Calculated properties

formula & space group & theory & remark & mixing energy relative to Zr3Ti3CoSe2 and Zr3Ti3CoS2 in the P-62m structure [meV atom⁻¹] \\
\hline
Zr3Ti3CoSeS & P-6 & BLYP & doubtful: it includes the strain energy of another functional's geometry & -0.107 \\